DFT results

With vdW-DF-cx, we obtain for Pb_Bi in Mg4Ag5Bi (space group P4/mmm) (1 in 4) (remark: doubtful) a near-Fermi-level density of states (DOS, window half-width ≈ 0.4 eV) of 0.276 states/eV per atom.
With DFT (r2SCAN), we obtain for the (110) surface of Ti3CuZn2 (space group P4/mmm) (7.8 Å film) a mean nearest-neighbor separation of 2.638 angstrom, a distance between the top and bottom atomic planes of the slab of 5.922 angstrom and a shortest interatomic distance of 2.552 angstrom.
Calculations on a neutral Zr vacancy in Zr2TiNi9 (space group P4/mmm) (48-atom cell) with DFT (PBEsol) (remark: doubtful: the average over energy may be far from the value at the Fermi level itself, and can even change the other way) yield a near-Fermi-level density of states (DOS, window half-width ≈ 0.4 eV) of 0.651 states/eV per atom.
With optB88-vdW, we obtain for neutral v_O (3-fold site) in LiAlSi2O6 (space group C222) (40-atom cell) a calculated largest energy gap near the Fermi level of 4.341 eV and a calculated highest occupied to lowest unoccupied eigenvalue gap of 4.341 eV.